GGA-PBE predicts that the (100) surface of Cd4HgS5 (I-4m2) (6.3 Å film) has a mean nearest-neighbour distance of 2.515 Å, a vertical distance between the film's topmost and bottommost nuclei of 4.566 Å and a min. internuclear distance of 2.485 Å.
GGA-PBEsol predicts that the A-type Sc₂O₃ (0001) surface (5.6 Å thick film) has a mean nearest-neighbour distance of 2.114 Å, a vertical distance between the film's topmost and bottommost nuclei of 4.060 Å and a min. internuclear distance of 2.047 Å.
GGA-PBEsol gives the WGeSi (100) surface (#12) (12.0 Å thick film) a mean nearest-neighbour distance of 2.605 Å, a vertical distance between the film's topmost and bottommost nuclei of 10.92 Å and a min. internuclear distance of 2.529 Å.
GGA-PBEsol gives the beta-Sn₃N₄ (0001) surface (#176) (6.9 Å thick film) a mean nearest-neighbour distance of 2.058 Å, a vertical distance between the film's topmost and bottommost nuclei of 7.332 Å and a min. internuclear distance of 2.041 Å.